Simulation summary

Formula & System & Functional & Remark & O 1s binding energy shift in the initial-state approximation, relative to the O mean in the pristine film [eV] & Defect-induced initial-state shift in the O 1s binding energy of the same atom [eV] \\
\hline
a-InGaZnO₄ obtained at a quenching rate of 270 K ps⁻¹ & O atom (bonded to 1 In, 1 Ga and 2 Zn; 2.82 Å from the defect) at an O vacancy holding two H (charge +2; as one H on metal and a hydroxyl; the missing O was bonded to 2 In and 2 Zn; nearest metals Zn at 1.7 Å, Zn at 1.9 Å, In at 2.9 Å, In at 3.4 Å and Ga at 3.5 Å) & r2SCAN & not checked against measurements; a learned potential made the glass; includes a lasting rearrangement of the glass; without the cell's charged background, about 0.2 eV higher per unit of positive charge; with the core hole its sign may differ & 0.48 & 0.43 \\
amorphous multicomponent oxide with In, Ga and Zn cations in a mole ratio of 2:1:1 & O atom (bonded to 2 In and 2 Zn; 3.09 Å from the defect) at an O vacancy holding one H (charge -1; as H on metal; the missing O was bonded to 2 In and 2 Zn; nearest metals Zn at 1.5 Å, In at 2.1 Å, In at 2.2 Å, Zn at 2.4 Å and In at 3.4 Å) & r2SCAN & not checked against measurements; a learned potential made the glass; it may ionize in a larger cell; metals trap two of the electrons, and in HSE06 such forms are almost never as stable as charge +1; without the cell's charged background, about 0.2 eV higher per unit of positive charge; with the core hole its sign may differ & 0.32 & 0.10 \\
In₂O₃ in the amorphous phase & O atom (bonded to 3 In; 3.89 Å from the defect) at interstitial H (charge -1; as a hydroxyl; nearest metals In at 2.6 Å, In at 2.7 Å, In at 2.7 Å, In at 2.8 Å and In at 2.9 Å) & r2SCAN & not checked against measurements; a learned potential made the glass; it may ionize in a larger cell; metals trap two of the electrons, and in HSE06 such forms are almost never as stable as charge +1; without the cell's charged background, about 0.2 eV higher per unit of positive charge; with the core hole its sign may differ & -0.60 & -0.07 \\
Ga₂O₃ in the amorphous phase & O atom (bonded to 4 Ga; 3.28 Å from the defect) at an O vacancy (charge +2; the missing O was bonded to 4 Ga; nearest metals Ga at 2.1 Å, Ga at 2.2 Å, Ga at 2.3 Å, Ga at 2.4 Å and Ga at 3.3 Å) & r2SCAN & not checked against measurements; a learned potential made the glass; without the cell's charged background, about 0.2 eV higher per unit of positive charge; with the core hole its sign may differ & 0.37 & 0.06 \\
amorphous In-Ga-Zn oxide (In:Ga:Zn = 4:1:1) & O atom (bonded to 1 In, 2 Ga and 1 Zn; 3.03 Å from the defect) at an O vacancy (charge +2; the missing O was bonded to 1 In, 1 Ga and 2 Zn; nearest metals In at 2.3 Å, Zn at 2.4 Å, Zn at 2.5 Å, Ga at 3.1 Å and Zn at 3.2 Å) & r2SCAN & not checked against measurements; a learned potential made the glass; includes a lasting rearrangement of the glass; without the cell's charged background, about 0.2 eV higher per unit of positive charge; with the core hole its sign may differ & 0.53 & 0.16 \\
amorphous multicomponent oxide with In, Ga and Zn cations in a mole ratio of 3:1:2 & O atom (bonded to 2 In and 2 Zn; 2.46 Å from the defect) (the higher in shift of 2 such) at interstitial H (charge -1; as H on metal; nearest metals In at 1.8 Å, Zn at 1.8 Å, In at 2.8 Å, Zn at 2.8 Å and Zn at 3.0 Å) & r2SCAN & not checked against measurements; a learned potential made the glass; usually not the lowest form at this charge; includes a lasting rearrangement of the glass; without the cell's charged background, about 0.2 eV higher per unit of positive charge; with the core hole its sign may differ & -0.06 & 0.07 \\
amorphous multicomponent oxide with In, Ga and Zn cations in a mole ratio of 1:4:1 & O atom (bonded to 2 In and 2 Ga; 3.52 Å from the defect) at interstitial H (charge +1; as a hydroxyl; nearest metals Ga at 2.4 Å, Ga at 2.5 Å, Ga at 2.6 Å, Ga at 2.6 Å and In at 2.7 Å) & r2SCAN & not checked against measurements; a learned potential made the glass; without the cell's charged background, about 0.2 eV higher per unit of positive charge; with the core hole its sign may differ & -0.03 & 0.10 \\
amorphous In-Zn oxide (In:Zn = 1:1) & O atom (bonded to 3 In and 1 Zn; 3.78 Å from the defect) at an O vacancy (charge 0; the missing O was bonded to 3 In; nearest metals In at 1.8 Å, In at 1.9 Å, In at 2.7 Å, Zn at 3.0 Å and Zn at 3.3 Å) & r2SCAN & not checked against measurements; a learned potential made the glass; with the core hole its sign may differ & 0.22 & -0.19 \\
amorphous multicomponent oxide with In, Ga and Zn cations in a mole ratio of 2:2:1 & O atom (bonded to 3 In and 1 Zn; 3.29 Å from the defect) at interstitial H (charge -1; as a hydroxyl; nearest metals Ga at 2.4 Å, In at 2.6 Å, In at 2.6 Å, In at 2.6 Å and In at 2.9 Å) & r2SCAN & not checked against measurements; a learned potential made the glass; it may ionize in a larger cell; metals trap two of the electrons, and in HSE06 such forms are almost never as stable as charge +1; without the cell's charged background, about 0.2 eV higher per unit of positive charge; with the core hole its sign may differ & -0.50 & -0.03 \\
amorphous multicomponent oxide with In, Ga and Zn cations in a mole ratio of 1:3:2 & O atom (bonded to 1 In, 1 Ga and 1 Zn; 3.64 Å from the defect) at interstitial H (charge -1; as H on metal; nearest metals Zn at 1.7 Å, Zn at 1.7 Å, Ga at 2.8 Å, Ga at 3.0 Å and Ga at 3.4 Å) & r2SCAN & not checked against measurements; a learned potential made the glass; usually not the lowest form at this charge; without the cell's charged background, about 0.2 eV higher per unit of positive charge; with the core hole its sign may differ & -0.28 & -0.10 \\
amorphous In-Ga-Zn oxide (In:Ga:Zn = 3:1:1) & O atom (bonded to 3 In and 1 Ga; 3.27 Å from the defect) at interstitial H (charge -1; as H on metal; nearest metals Zn at 1.7 Å, In at 1.9 Å, Zn at 2.5 Å, Ga at 3.0 Å and In at 3.1 Å) & r2SCAN & not checked against measurements; a learned potential made the glass; usually not the lowest form at this charge; without the cell's charged background, about 0.2 eV higher per unit of positive charge; with the core hole its sign may differ & 0.55 & -0.10 \\
amorphous In-Ga mixed oxide with a molar In-to-Ga ratio of 1:1 & O atom (bonded to 3 In and 1 Ga; 2.69 Å from the defect) at an O vacancy holding two H (charge +2; as one H on metal and a hydroxyl; the missing O was bonded to 1 In and 2 Ga; nearest metals Ga at 1.6 Å, In at 2.1 Å, Ga at 2.7 Å, Ga at 3.0 Å and In at 3.2 Å) & r2SCAN & not checked against measurements; a learned potential made the glass; without the cell's charged background, about 0.2 eV higher per unit of positive charge; with the core hole its sign may differ & 0.07 & 0.14 \\
amorphous multicomponent oxide with In, Ga and Zn cations in a mole ratio of 5:1:3 & O atom (bonded to 2 In and 1 Ga; 2.96 Å from the defect) at an O vacancy holding two H (charge +2; as one H on metal and a hydroxyl; the missing O was bonded to 3 In and 1 Zn; nearest metals In at 2.1 Å, In at 2.1 Å, In at 2.6 Å, Zn at 2.7 Å and In at 3.6 Å) & r2SCAN & not checked against measurements; a learned potential made the glass; includes a lasting rearrangement of the glass; without the cell's charged background, about 0.2 eV higher per unit of positive charge; with the core hole its sign may differ & -0.08 & 0.03 \\
amorphous In-Ga mixed oxide with a molar In-to-Ga ratio of 3:1 & O atom (bonded to 3 In; 2.59 Å from the defect) at interstitial H (charge -1; as a hydroxyl; nearest metals In at 2.4 Å, In at 2.5 Å, In at 2.6 Å, Ga at 2.9 Å and In at 2.9 Å) & r2SCAN & not checked against measurements; a learned potential made the glass; it may ionize in a larger cell; metals trap two of the electrons, and in HSE06 such forms are almost never as stable as charge +1; without the cell's charged background, about 0.2 eV higher per unit of positive charge; with the core hole its sign may differ & -0.58 & -0.22 \\
amorphous Ga-Zn mixed oxide with a molar Ga-to-Zn ratio of 2:1 & O atom (bonded to 3 Ga; 2.47 Å from the defect) at interstitial H (charge -1; as H on metal; nearest metals Ga at 1.6 Å, Ga at 1.9 Å, Ga at 2.6 Å, Zn at 2.7 Å and Zn at 3.2 Å) & r2SCAN & not checked against measurements; a learned potential made the glass; usually not the lowest form at this charge; without the cell's charged background, about 0.2 eV higher per unit of positive charge; with the core hole its sign may differ & 0.20 & -0.23 \\
amorphous multicomponent oxide with In, Ga and Zn cations in a mole ratio of 3:2:1 & O atom (bonded to 3 Ga; to 1 In and 2 Ga without the defect; 3.52 Å from the defect) at interstitial H (charge -1; as a hydroxyl; nearest metals In at 2.6 Å, In at 2.7 Å, In at 2.9 Å, In at 2.9 Å and Ga at 3.2 Å) & r2SCAN & not checked against measurements; a learned potential made the glass; it may ionize in a larger cell; metals trap two of the electrons, and in HSE06 such forms are almost never as stable as charge +1; without the cell's charged background, about 0.2 eV higher per unit of positive charge; with the core hole its sign may differ & -0.20 & -0.34 \\
amorphous multicomponent oxide with In, Ga and Zn cations in a mole ratio of 2:1:2 & O atom (bonded to 1 In, 1 Ga and 1 Zn; 2.66 Å from the defect) at interstitial H (charge -1; as a hydroxyl; nearest metals Ga at 2.5 Å, Ga at 2.6 Å, Zn at 2.7 Å, Zn at 2.7 Å and Zn at 3.0 Å) & r2SCAN & not checked against measurements; a learned potential made the glass; it may ionize in a larger cell; metals trap two of the electrons, and in HSE06 such forms are almost never as stable as charge +1; includes a lasting rearrangement of the glass; without the cell's charged background, about 0.2 eV higher per unit of positive charge; with the core hole its sign may differ & -0.09 & 0.04 \\
amorphous multicomponent oxide with In, Ga and Zn cations in a mole ratio of 1:1:4 & O atom (bonded to 3 In and 1 Zn; 3.36 Å from the defect) at an O vacancy (charge 0; the missing O was bonded to 2 In and 2 Zn; nearest metals In at 1.8 Å, In at 2.2 Å, Zn at 2.4 Å, Zn at 3.0 Å and Zn at 3.4 Å) & r2SCAN & not checked against measurements; a learned potential made the glass; it may ionize in a larger cell; with the core hole its sign may differ & -0.23 & 0.09 \\
amorphous In-Ga-Zn oxide (In:Ga:Zn = 4:2:3) & O atom (bonded to 1 In, 1 Ga and 2 Zn; 2.94 Å from the defect) at an O vacancy holding two H (charge +2; as one H on metal and a hydroxyl; the missing O was bonded to 3 In; nearest metals In at 2.0 Å, In at 2.2 Å, In at 2.2 Å, Ga at 3.0 Å and Zn at 3.1 Å) & r2SCAN & not checked against measurements; a learned potential made the glass; without the cell's charged background, about 0.2 eV higher per unit of positive charge; with the core hole its sign may differ & -0.11 & 0.20 \\
amorphous In-Zn mixed oxide with a molar In-to-Zn ratio of 1:5 & O atom (bonded to 4 Zn; 2.64 Å from the defect) at an O vacancy (charge 0; the missing O was bonded to 1 In and 3 Zn; nearest metals Zn at 1.7 Å, Zn at 1.8 Å, Zn at 2.1 Å, In at 2.2 Å and Zn at 2.9 Å) & r2SCAN & not checked against measurements; a learned potential made the glass; it may ionize in a larger cell; with the core hole its sign may differ & 0.55 & 0.37 \\
amorphous Ga-Zn mixed oxide with a molar Ga-to-Zn ratio of 5:1 & O atom (bonded to 2 Ga and 1 Zn; to 3 Ga without the defect; 2.82 Å from the defect) at an O vacancy holding one H (charge +1; as H on metal; the missing O was bonded to 2 Ga and 1 Zn; nearest metals Ga at 1.9 Å, Ga at 2.0 Å, Ga at 3.2 Å, Ga at 3.3 Å and Zn at 3.5 Å) & r2SCAN & not checked against measurements; a learned potential made the glass; without the cell's charged background, about 0.2 eV higher per unit of positive charge; with the core hole its sign may differ & -0.28 & 0.06 \\
amorphous multicomponent oxide with In, Ga and Zn cations in a mole ratio of 1:3:6 & O atom (bonded to 1 In, 1 Ga and 2 Zn; 2.59 Å from the defect) at interstitial H (charge +1; as a hydroxyl; nearest metals Zn at 2.5 Å, Zn at 2.5 Å, Zn at 2.5 Å, In at 2.6 Å and Zn at 3.1 Å) & r2SCAN & not checked against measurements; a learned potential made the glass; without the cell's charged background, about 0.2 eV higher per unit of positive charge; with the core hole its sign may differ & -0.05 & 0.14 \\
amorphous multicomponent oxide with In, Ga and Zn cations in a mole ratio of 5:1:6 & O atom (bonded to 1 In and 3 Zn; 3.05 Å from the defect) at an O vacancy (charge 0; the missing O was bonded to 1 In, 1 Ga and 2 Zn; nearest metals Ga at 1.7 Å, In at 1.8 Å, Zn at 1.9 Å, Zn at 2.8 Å and Zn at 2.9 Å) & r2SCAN & not checked against measurements; a learned potential made the glass; with the core hole its sign may differ & -0.21 & -0.19 \\
amorphous In-Ga mixed oxide with a molar In-to-Ga ratio of 1:2 & O atom (bonded to 3 Ga; 2.52 Å from the defect) at interstitial H (charge -1; as H on metal; nearest metals Ga at 1.5 Å, Ga at 2.1 Å, In at 2.8 Å, Ga at 2.8 Å and In at 2.9 Å) & r2SCAN & not checked against measurements; a learned potential made the glass; usually not the lowest form at this charge; without the cell's charged background, about 0.2 eV higher per unit of positive charge; with the core hole its sign may differ & 0.08 & 0.00 \\